{"compound": "reaction AlH(CH3)2* → Al(CH3)2* + H* on Al-terminated γ-TiAl(110) precovered with 4.4 N(CH3)2 per nm²", "system": "in-plane cell area 1.37 nm²", "method": "r2SCAN+rVV10//rev-vdW-DF2", "remark": "this method puts whole depositions too far uphill; the layer rearranges into a higher form than its reference, and a lower one may exist; an adsorbed state may be short-lived; the slab's lower magnetic state isn't used", "reaction energy at infinite separation of the adsorbed species [eV]": -1.06}
{"compound": "CNH(ads) → NH(ads) + C(ads) on Pt(111)", "method": "optB88-vdW//rev-vdW-DF2", "remark": "not checked against measurements", "reaction energy at infinite separation of the adsorbed species [eV]": 0.18}
{"compound": "the reaction Rh(MeCp)* + H* → Rh* + MeCpH* on Rh(100)", "system": "MeCpH: 1-methylcyclopentadiene", "method": "rev-vdW-DF2", "remark": "this method puts whole depositions too far uphill; a ligand is bound by another atom than usual; an adsorbate's ring lies on the surface, and has nearly left its metal", "reaction energy at infinite separation of the adsorbed species [eV]": 0.58}
{"compound": "the reaction H2O2* → 2 OH* on Ir(111) precovered with 2.9 PF3 per nm²", "system": "1.03 nm² cell", "method": "r2SCAN+rVV10//rev-vdW-DF2", "remark": "not checked against measurements", "reaction energy at infinite separation of the adsorbed species [eV]": -2.63}